First-principles data

r2SCAN predicts that InScYN3 (P3m1) (remark: doubtful: it includes the strain energy of another functional's geometry) has a formation energy of -1.3 eV per atom.
PBE gives Bi2Co3Cr3 (P-6m2) a formation energy of 0.5 eV per atom.
PET-MAD-S 1.6 (machine-learned potential) predicts that a sheet of InSbS3 has a formation energy of -0.5 eV per atom.
RPBE predicts that VTiSi2 (Pmmm) (remark: doubtful: it includes the strain energy of another functional's geometry) has a formation energy of -0.4 eV per atom.
PBEsol gives CrMo2WN4 (P3m1) (remark: doubtful: it includes the strain energy of another functional's geometry) a formation energy of -0.6 eV per atom.
PET-OMat-S (machine-learned potential) gives Ga2MnSi (Fm-3m) (remark: not the ground state) a formation energy of 0.3 eV per atom.
PBE gives ReSnS3Se (P3m1) (remark: doubtful: it includes the strain energy of another functional's geometry) a formation energy of 0.0 eV per atom.
PBE+D3 predicts that a nanosheet of As2Br2ClI3 has a formation energy of -0.5 eV per atom.
rev-vdW-DF2 predicts that WNbSSe3 (P3m1) has a formation energy of -0.8 eV per atom.
r2SCAN predicts that AlInScN3 (P3m1) (remark: doubtful: it includes the strain energy of another functional's geometry) has a formation energy of -1.1 eV per atom.
PET-OMat-S (machine-learned potential) gives MgSb2 (P2_1/m) a formation energy of -0.1 eV per atom.
rSCAN gives a nanosheet of ReW2S6 (remark: doubtful: it includes the strain energy of another functional's geometry) a formation energy of -0.7 eV per atom.
vdW-DF-cx predicts that TiTaRu2Si4 (P2/m) (remark: doubtful: it includes the strain energy of another functional's geometry) has a formation energy of -0.5 eV per atom.
PBEsol gives FeCuS2O8 (C2/m) a formation energy of -1.3 eV per atom.
PBE+D2 predicts that Cu2Co (P-3m1) (remark: doubtful: it includes the strain energy of another functional's geometry) has a formation energy of 0.1 eV per atom.
SevenNet-0 (machine-learned potential) predicts that AlScLa2O6 (P4/mbm) has a formation energy of -3.4 eV per atom.